Calculated properties

formula; system; functional; calculated smallest direct gap [eV]
ordered Sn0.75Ge0.25S0.25Se1.75; 2D slab; HSE06+D3(BJ); 1.249